r2SCAN gives NbAu (P4/mmm) a unit-cell edge length a of 2.883 Å, a c-axis length of 4.185 Å, a density ρ of 13.84 g/cm^3, a mean nearest-neighbour distance of 2.883 Å and a mean bond length at the Nb site for 12-fold coordination of 2.908 Å.
r2SCAN gives Pb4SnSSe4 (R3m) (remark: doubtful) an effective mass of electrons of 0.14 m_0.
MACE-MPA-0 (machine-learned potential) predicts that NiRh₄ (#87) (at 2.5 GPa) has a wavenumber of the lowest-lying optical phonon at the Brillouin zone centre (negative if imaginary) of 134.1 cm⁻¹.
rVV10 gives C₆H₄ClNO₂ (#1) (at 2 GPa) a wavenumber of the lowest-lying optical phonon at the Brillouin zone centre (negative if imaginary) of 80.29 cm⁻¹.